According to r²SCAN+rVV10 on rescaled r²SCAN geometries, F trapped at a vacancy of Ni in Ni2Al3 (space group P-3m1) (F next to 2 Al) (remark: not checked against measurements) has a vacancy trapping energy of interstitial fluorine neglecting zero-point energy (positive when trapping is favorable) of 1.05 eV and a zero-point-corrected vacancy binding energy E_bind of interstitial F (ZPE from r2SCAN, positive when binding is favorable) of 1.05 eV.